First-principles data

Calculations on an F atom (bonded to 2 Hf of the surface) of reacted F2 (split into 2 × F (on Hf)) on a-HfO₂ (6.7 OH/nm²) (0.84 nm⁻² coverage) with r²SCAN+rVV10 (remark: one small patch, and a learned potential made the glass; other products may be lower) yield a shortest adsorbate–surface F–Hf distance of 2.14 Å, a distance from F to the farthest surface Hf atom bonded to it of 2.18 Å and a vertical position with respect to the top non-H surface atom prior to adsorption of -1.6 Å.
Calculations on Mg/Ti co-substituted wurtzite AlN with cation-site fractions of 8.33% Mg and 8.33% Ti (zero stress, one Al₄₀Mg₄Ti₄N₄₈ special quasirandom structure (SQS), single-domain) with r²SCAN+rVV10 (remark: not checked against measurements) yield an elastic constant C11 of 368 GPa, an elastic constant C12 of 142 GPa, an elastic constant C13 of 116 GPa, an elastic constant C33 of 312 GPa and an elastic constant C44 of 112 GPa.
Calculations on D03 Cu₃Al (geometry optimized at the r²SCAN level) with LAK + Boltzmann transport with a constant mean free path (remark: the same calculation in r2SCAN missed its lab check; the lattice has imaginary phonons at 295 K in one or more functionals) yield a Hall carrier concentration nH at 295 K (from the magnitude of the mean RH) of 12.3 ×10²² cm⁻³ and a ratio of Hall mobility to mean free path (in nm) at 295 K of 0.707 cm² V⁻¹ s⁻¹.
With PBEsol (partly with r²SCAN force constants) + T-matrix and Boltzmann transport, we obtain for iron at the silicon position (FeSi) in 3C-SiC (neutral charge state, defect density 1×10²⁰ cm⁻³) (remark: the same calculation in r2SCAN missed its lab check; may not be converged in the phonon mesh; from a small supercell, whose images affect the defect strongly) a κ_lat(200 K) of 417 W m⁻¹ K⁻¹, a κ_lat(400 K) of 198 W m⁻¹ K⁻¹ and a κ_lat(600 K) of 135 W m⁻¹ K⁻¹.
With r²SCAN with half a core hole, we obtain for an O atom (neighbours Ga at 1.83 Å (which has 4 O), In at 2.03 Å (5 O), In at 2.15 Å (6 O)) in amorphous mixed oxide of indium, gallium and zinc in the atomic proportions 5:1:3 (pristine, quenched model 3, 1 eV broadening, energies calibrated against the measured ZnO peak) (remark: such values missed their lab check; a learned potential made the glass) a leading-edge position of the O K-edge XAS at σ_abs = 0.25 Mb of 532.02 eV, an O K-edge XAS intensity-weighted average energy (IWAE, 528–548 eV) of 538.96 eV, an energy position of peak 1 of 4 in the O K-edge X-ray absorption near-edge structure of 533.6 eV, an energy of the 2nd of 4 maxima in the oxygen K-edge X-ray absorption spectrum of 536.2 eV, a hν at O K-edge XAS peak 3 of 4 of 538.4 eV and an O K-edge XANES peak energy (peak 4 of 4) of 545.6 eV.
Calculations on the nitrogen–hydrogen complex (N_S–Hᵢ) in molybdenite (MoS₂) (space group P6₃/mmc, #194) (2H polytype, at the measured lattice, charge 0, atom: N with 1 H at 1.02 Å and 3 Mo at 2.09 Å, part of the defect) with DFT-r2SCAN yield a ground-state Bader charge of N of -1.30 e.
With DFT-HSE06, we obtain for oxygen vacancy in amorphous mixed In–Zn oxide, metal ratio In:Zn = 1:2 (O environment 1In + 3Zn, 5-site mean) (remark: a learned potential made the glass; not checked against measurements; the RPA puts such levels lower in energy; leaves out sites that trap nothing; some of its traps are shallow in r2SCAN, and may ionise in a larger cell) a (+2/0) level's depth below the conduction band minimum of -0.08 eV and an EC − ε(+2/0), both charge states at one site of -0.08 eV.
With DFT-r2SCAN, we obtain for t-phase ZrO₂ (space group P42/nmc) with 18.8 cation% Sn (fully relaxed Zr₂₆Sn₆O₆₄ supercell, one special quasi-random structure) (remark: the same calculation in r2SCAN+rVV10 missed its lab check) a relative energy (polar Pca2_1 phase = 0) of 21.8 meV per formula unit.
Calculations on an O atom (bonded to 1 In, 1 Ga and 2 Zn; 3.55 Å from the defect) at an O vacancy holding one H (charge -1; as H on metal; the missing O was bonded to 2 In and 1 Ga; nearest metals Ga at 1.7 Å, In at 2.1 Å, Zn at 2.7 Å, In at 3.4 Å and Zn at 3.5 Å) in amorphous In-Ga-Zn oxide (In:Ga:Zn = 4:2:3) with LAK on r²SCAN geometries (remark: such values missed their lab check; a learned potential made the glass; it may ionize in a larger cell; metals trap two of the electrons, and in HSE06 such forms are almost never as stable as charge +1; includes a lasting rearrangement of the glass) yield a ¹⁷O QCC (C_Q) of -3.05 MHz.
With RPBE//r²SCAN+rVV10, we obtain for the reaction S(g) → S(surface) on Cu(111) + 6.1 S/nm² (adsorbed on the bare surface) (periodic surface cell, 0.66 nm² in area) (remark: r2SCAN+rVV10 missed its lab check) an average reaction energy from zero to this coverage of -3.72 eV.
Calculations on the hcp Ti(0001) / C54 TiSi2(001) junction (stacking order from bottom to top, 19:7 coincidence of surface cells, maximum strain 0.9%, 11° twist between close-packed rows of successive crystals, axes chosen so that a < b < c) with r²SCAN + Landauer transport (remark: this method missed its lab check on sharp joins of pure metals; an idealized interface; may not be converged) yield an AR_↑ of 7.85 fΩ m² and a spin-down channel area-specific resistance of 7.43 fΩ m².
With ωB97M-V/SMD//B3LYP-D4, we obtain for the aqueous cleavage of the Ge-O bond of Ge(OH)3-OSiH3 (a cluster model of SiGe's oxide) by water (helped by NH3) (3 extra explicit H2O, [etchant] = 1 M, associative pathway) (remark: this method missed its lab check; the change with temperature is unreliable) an effective activation Gibbs energy at 80 °C (maximum rise above the lowest preceding minimum, reactants included) of 54.4 kJ mol⁻¹ and a per-bond log10 TST rate (rate in s⁻¹) for 1 M etchant at T = 80 °C of 4.8.
With r²SCAN + T-matrix and Boltzmann transport, we obtain for Au on Zn's site in ZnInGaO4 (space group R3m) (ordered model, charge +1, no free-carrier scattering, averaged over directions) (remark: this method missed its lab check on dopants that give free carriers; the defect's scattering is probably a little low; the real, disordered material conducts heat much less well) a 300 K lattice thermal conductivity at a defect density of 1E17 cm-3 of 24.7 W m⁻¹ K⁻¹, a κ_lat(300 K) at a defect concentration of 1×10¹⁸ cm⁻³ of 24.6 W m⁻¹ K⁻¹, a lattice thermal conductivity at room temperature for a defect concentration of 1 × 10¹⁹ cm⁻³ of 23.1 W m⁻¹ K⁻¹, a lattice thermal conductivity κL (300 K, 1e20 defects/cm³) of 17.4 W m⁻¹ K⁻¹ and a phonon heat conductivity for 1 × 10²¹ defects per cubic centimeter at room temperature of 9.10 W m⁻¹ K⁻¹.
With transition-state theory on HSE06-D3(BJ)//r²SCAN+rVV10 with a ωB97M-V cluster correction, we obtain for the etch step (*O)3Si(CH3) + HCl(g) → (*O)2SiCl(CH3) + *OH (HCl breaking the Si-O back bond) on a-SiO₂ with 4.1 Si-CH₃ groups/nm² (scission of the 1.66 Å bond at the Si with starting bonds Si-O 1.61, 1.64, 1.66 Å and Si-C 1.84 Å, in-plane cell area 1.45 nm²) (remark: r2SCAN+rVV10 missed its lab check on barriers; may include the release of crowding strain; one patch of a glass that a learned potential made; one site of one small amorphous model) a log₁₀[r(1 Torr, 25 °C)/s⁻¹] for reaction from the gas phase (r per free site) of -17.8, a log₁₀[r(1 Torr, 250 °C)/s⁻¹] for reaction from the gas phase (r per free site) of -9.2, a log₁₀[r(1 Torr, 600 °C)/s⁻¹] for reaction from the gas phase (r per free site) of -4.6, a common logarithm of the rate coefficient in s⁻¹ for crossing the barrier from the adsorbed state at 25 °C of -14.1, a common logarithm of the rate coefficient in s⁻¹ for crossing the barrier from the adsorbed state at 250 °C of -3.2 and a common logarithm of the rate coefficient in s⁻¹ for crossing the barrier from the adsorbed state at 600 °C of 2.6.
Calculations on the band of the symmetric Hf-Cl stretch of Cl bonded to Hf (one mode per cell) at the reacting site after the step Si-H* + HfCl4 → Si-HfCl3* + HCl on hydrogen-terminated Si₀.₅Ge₀.₅(100) (2×1 reconstruction, one hydrogen atom at each end of every dimer) (computational cell 1.2 nm² in area) with DFT-PBEsol (remark: not checked against measurements; one random arrangement of the alloy; the product may have lower forms) yield an infrared band strength per cell for out-of-plane polarisation of 2.2 km/mol.
Calculations on AlMe2Cl adsorbed on Si(100)-(2×1), with one OH and one H on each dimer, and every OH on the same side of the row (coverage 0.85 per nm², intact) with RPA+rSE@PBEsol//r²SCAN+rVV10 (remark: not checked against measurements; counts from the monomer, though the vapour can be largely dimers) yield an adsorption energy (negative if bound) of -1.61 eV.
With DFT-r2SCAN, we obtain for a Ga atom (neighbours O at 1.87, 1.90, 1.93 and 1.97 Å; H at 1.69 Å; nearest metal Ga at 2.91 Å; 1.69 Å from the defect) at an O vacancy holding one H (charge +1; as H on metal; the missing O was bonded to 1 In and 2 Ga; nearest metals Ga at 2.0 Å, In at 2.0 Å, Ga at 2.4 Å, Ga at 3.5 Å and Zn at 3.5 Å) in amorphous mixed oxide of indium, gallium and zinc in the atomic proportions 2:3:1 (remark: not checked against measurements; a learned potential made the glass; without the cell's charged background, about 0.2 eV higher per unit of positive charge; with the core hole its sign may differ) an initial-state chemical shift of the Ga 1s binding energy from its mean in the defect-free film of -0.07 eV and an initial-state Ga 1s core-level binding energy shift relative to the same atom in the defect-free structure of 0.41 eV.
With r²SCAN-D4/SMD//B3LYP-D4, we obtain for Si–Ge oxidation by H₂O₂(aq) in SiGe modeled as the Si(SiH₃)₂(OH)-GeH₃ cluster (with 3 extra water molecules treated explicitly, 1 mol L⁻¹ etchant, oxidation via a multistep mechanism) (remark: this method missed its lab check) a Gibbs energy change ΔG for forming the prereaction complex from the separated reactants at 25 °C of 12.1 kJ mol⁻¹, a relative Gibbs energy of intermediate 1 (adduct, 25 °C, separated reactants = 0) of 60.2 kJ mol⁻¹, a relative Gibbs energy of TS2 (hydrogen transfer, 25 °C, separated reactants as zero) of 61.6 kJ mol⁻¹, a Gibbs free energy change from the separated reactants to the second intermediate, an adduct, at 25 °C of 63.5 kJ mol⁻¹, a Gibbs energy of the third transition state relative to the separated reactants (Ge-O forms, Si-Ge breaks, O-O breaks and 2 H transfers, 25 °C) of 56.1 kJ/mol and a G(product complex) − G(separated reactants) at 25 °C of -422.0 kJ mol⁻¹.
Calculations on a two-atom system of uncharged F and Mo in free space (lowest electronic state found, classical scattering, repulsive part of the potential, vs. center-of-mass energy) with scalar-relativistic MP2 (remark: not checked against measurements) yield a momentum-transfer cross section at 100 eV of 2.67 Å², a momentum-transfer cross section at 300 eV of 1.63 Å² and a momentum-transfer cross section at 1000 eV of 0.850 Å².
With r²SCAN+rVV10, we obtain for Si(OEt)4 adsorbed on bare rutile SnO2(110) (0.78 intact molecules per nm²) (remark: at best metastable, as a reacted form is lower in r2SCAN+rVV10) a surface deformation energy of 0.39 eV, a ΔE_def of the adsorbate of 0.57 eV, an interaction energy between the distorted adsorbate and distorted surface of -3.71 eV and a nonlocal correlation contribution to the adsorption energy (dispersion) of -0.88 eV.
Calculations on the reaction In (adatom) + Si (top layer) → In (top layer) + Si (adatom) (an adatom's exchange into the top layer) on clean strained Si(001)-(2×1), ε∥ = −1.5% (slab model with a 2.29 nm² lateral cell) with HSE06-D3(BJ)//r²SCAN+rVV10 (remark: not checked against measurements) yield a barrier height of 1.98 eV and an energy barrier of the reverse step of 0.91 eV.
Calculations on Zn/Hf co-substituted wurtzite AlN with cation-site fractions of 16.7% Zn and 16.7% Hf (zero stress, one Al₃₂Zn₈Hf₈N₄₈ special quasirandom structure (SQS), single-domain) with DFT-HSE06 (remark: not checked against measurements) yield an elastic constant C11 of 320 GPa, an elastic constant C12 of 142 GPa, an elastic constant C13 of 122 GPa, an elastic constant C33 of 259 GPa and an elastic constant C44 of 97 GPa.
With rev-vdW-DF2 on r²SCAN+rVV10 geometries, we obtain for the reaction Si-O + H2O → Si-OH + H-O of one molecule with one Si-O bond in porous organosilicate glass (SiCOH) with a CH3:Si ratio of 2:3 (Si₂₇C₁₈O₄₅H₅₄ model) (for one representative 1.63 Å Si–O bond, attacked Si coordinated by 3 O and 1 C, leaving O by 2 Si, Si–O–Si angle 133°) (remark: the same calculation in r2SCAN+rVV10 missed its lab check on reaction energies; the glass is a bond-switching model) a reaction energy ΔE referenced to the isolated molecule and the bare glass, negative if favorable of 0.03 eV.
Calculations on the Σ11 (332)[1-10] symmetric tilt grain boundary in rock-salt TiC with DFT-r2SCAN (remark: not checked against measurements) yield a work of separation of 5.40 J/m².
With RPBE//rev-vdW-DF2, we obtain for the elementary step CH₃NH* → CH₃N* + H* at the Si/Ti-terminated (0001) surface of Ti₅Si₃ (remark: its magnetic state may differ from rev-vdW-DF2's; the program warned about an electronic state) a forward activation barrier from the adsorbed reactant of 0.45 eV.
Calculations on one ruthenium atom incorporated on the nickel sublattice of NiSi at 0.1 Å below the Ni/Si-terminated (010) face (indexed with b < a < c) with rev-vdW-DF2 (remark: this method missed its lab check on pure metals) yield an E_f(Ru_Ni) vs. solid Ru and FM bulk Ni of 0.40 eV and a solute segregation energy (zero at the corresponding site 5.0 Å deep, negative where this site is more stable) of 0.28 eV.
With ωB97X-D3(BJ), we obtain for gaseous SnMe3(Me-amd)⁻ (doublet, rearranged, anion of: (N,N'-dimethylacetamidinato)trimethyltin) (remark: the ion is at best metastable) a ZPE correction of 6.451 eV.
With r²SCAN+rVV10, we obtain for tetrakis(dimethylamido)hafnium adsorbed on a full inhibitor layer of methanethiol (bound by MeSH → CH3S* + ½ H2; 6.3 per nm²) on bare (0001) face of ruthenium (1.57 nm² of surface per supercell) (remark: not checked against measurements) a molecular adsorption energy (negative if bound) of -0.73 eV.
With r²SCAN-D4/SMD//B3LYP-D4 with no outer waters, we obtain for the aqueous half-reaction [RuO2F(OH)(H2O)] + H2O + 2 H⁺ + 2 e⁻ ⇌ [RuF(OH)3(H2O)2] (remark: the same calculation in ωB97M-V/SMD missed its lab check; the method's mean absolute error on like measurements is 0.26 V) a standard reduction potential E° versus the standard hydrogen electrode of 0.82 V.
Calculations on NbNiB (space group Cmcm, #63) (r2SCAN-optimized geometry with lattice parameters c < a < b) with LAK yield a mean Fermi velocity vF of 3.78 ×10⁵ m/s.
With PBE0-D3(BJ)//ωB97X-D3(BJ), we obtain for gas-phase dissociative attachment (e + IrF(CO)₃ → CO + IrF(CO)₂⁻) (remark: not checked against measurements) a 0 K thermochemical limit for the reaction of -0.37 eV.
Calculations on the gas-phase reaction Al(MeCp)Cl2 → AlHCl2 + cyclo[C(CH2)CHCHCHCH] with PBE0-D3(BJ) (remark: not checked against measurements) yield a ΔH_rxn at 298 K of 222.0 kJ mol⁻¹ and a ΔrS at 298 K, 1 bar of 166 J/(mol K).